When w-Al0.75Sc0.25N with 6.25% Zr and 2.08% compensating vacancies on the cation sublattice (relaxed lattice parameters and positions (zero stress), one Al32Sc12Zr3N48 SQS, no configurational averaging) is calculated with r2SCAN+rVV10, the volume per cation site is 22.92 Å³, the c/a ratio is 1.506 and the mean internal parameter u is 0.4037. We ran r2SCAN+rVV10 on Ce-doped polar orthorhombic HfO2 (Pca2₁) with Ce on 6.25% of cation sites (no applied stress, one quasirandom Hf30Ce2O64 supercell, single-domain homogeneous reversal by way of the T phase (P4_2/nmc)) and found that its volume per cation site (at the transition state) is 33.59 Å³ and its calculated band gap (at the transition state) is 2.64 eV. We ran r2SCAN+rVV10 on antipolar orthorhombic (Pbca) ZrO2 with Sb on 18.8% of the cation sites and compensating vacancies on 4.69% of the O sites (stress-free, one quasi-random Zr26Sb6O61 cell) (remark: a more distorted form of the stress-free antipolar phase is lower) and found that its volume per cation site is 34.58 Å³. When polar orthorhombic (Pca21) HfO2 with Sc on 3.12% of the cation sites and F on 1.56% of the anion sites (σ = 0, Hf31ScO63F SQS (one configuration), lowest path found for P reversal of 32 f.u., no constraint on the path) is calculated with r2SCAN+rVV10, the volume per cation site (at the transition state) is 32.86 Å³ and the calculated band gap (at the transition state) is 4.97 eV.